Simulation summary

Cs2UO4 (I4/mmm), +2.25% biaxial strain in the (001) plane, other dimensions held; r2SCAN meta-GGA (remark: without LO-TO splitting); highest zone-center phonon 689 cm⁻¹
rhombohedral Co$_2$Ni$_2$Pt$_3$ (R3m, #160); MACE-MPA-0 (machine-learned potential) (remark: without LO-TO splitting); highest zone-center phonon 241 cm⁻¹
tetragonal Ge$_4$MoTaV$_4$Zr$_2$ (I4mm, #107); DFT (PBEsol) (remark: without LO-TO splitting); highest zone-center phonon 320 cm⁻¹
cubic CdNi$_3$O$_4$ (Pm$\bar{3}$n, #223); CHGNet 0.3.0 (machine-learned potential) (remark: without LO-TO splitting); highest zone-center phonon 474 cm⁻¹